At the isotropic Eliashberg theory in PBEsol level, LiZn6Al [Fm-3m] shows a superconducting temperature by isotropic Eliashberg theory of 0.9 K.
At the isotropic Eliashberg theory in PBEsol level, HgAuAc [P-6m2, no. 187] shows a superconducting temperature by isotropic Eliashberg theory of 0.3 K.